PET-OMAD-S (machine-learned potential) predicts that Al1 Ga1 N2 (C2/m, monoclinic) has a formation energy of -0.77 eV/atom.
PBEsol predicts that Hg3Zn5S6Te2 (P3m1) (+0.5% uniaxial strain along [0001]) has an energy relative to the unstrained cell of 0.165 meV/atom and a uniaxial stress, positive in tension of 0.449 GPa.
PBEsol predicts that In4GaScN6 (Pmm2) has a volume of 14.5 Å³/atom.
HSE06 predicts that BaSrHfS4 (Cmmm) (+1% biaxial strain in the (001) plane, other dimensions held) has a mean distance to the nearest neighbour of 2.652 Å, a shortest distance from S to its first shell of neighbours of 2.472 Å and a longest distance from S to its first shell of neighbours of 2.581 Å.